Calculated properties

When a surface W atom (bonded to H and 10 W, and to I of the adsorbate; 0.1 Å above the adsorbate-free surface's top heavy atom) beside reacted HI (split into I (on W) and H (on W)) on pristine tungsten (110) substrate (coverage 0.88 per nm²) is calculated with RPBE ΔSCF on r2SCAN+rVV10 geometries (remark: its lab check passed, but had no case like this; other products may be lower), the W 4f7/2 binding energy (referenced to the Fermi level, calibrated to one measured line) is 31.35 eV and the E_B(W 4f7/2) − E_B(substrate W 4f7/2) is -0.04 eV.